DFT results

reaction Mo(PhEt)2* → Mo(PhEt)* + PhEt* on Mo(321), PhEt: ethylbenzene by optB88-vdW//rev-vdW-DF2 (remark: the same calculation in rev-vdW-DF2 missed its lab check; an adsorbate's ring lies on the surface, and has nearly left its metal; the barrier may be too low, as DFT didn't follow the whole path) → forward activation barrier from the adsorbed reactant 0.26 eV
Al(CH<sub>3</sub>)<sub>3</sub>* → Al(CH<sub>3</sub>)<sub>2</sub>* + CH<sub>3</sub>* on Al-terminated RuAl(100) with 11.2 CO nm⁻² preadsorbed, 1.07 nm² cell by optB88-vdW//rev-vdW-DF2 (remark: the same calculation in rev-vdW-DF2 missed its lab check on clean surfaces' barriers; it may split as it lands; the surface itself rearranges; the layer rearranges into a higher form than its reference, and a lower one may exist; the path may rise further; only an estimate, as no saddle converged) → forward activation barrier from the adsorbed reactant 4.63 eV